DFT results

We ran r²SCAN+U on Fe<sub>9</sub>O<sub>10</sub> in P-1, triclinic and found that its magnetization M is 0.32 μ_B/atom. We ran DFT-PBEsol on NaMg3Pt2Ga2 in P3m1 and found that its magnetization M is 0.00 μ_B/atom. When HfSn<sub>2</sub>S<sub>6</sub> in P-31m, trigonal is calculated with r²SCAN+rVV10, the donor level depth E<sub>C</sub> − E<sub>D</sub> (hydrogenic model) is 51.6 meV, the donor Bohr radius is 8.5 Å and the static dielectric constant for point-charge screening is 17.2. When HfSnO<sub>4</sub> in P2<sub>1</sub>2<sub>1</sub>2, orthorhombic is calculated with r²SCAN+rVV10, the signed distance to the hull of all other phases (positive above) is 40 meV atom⁻¹.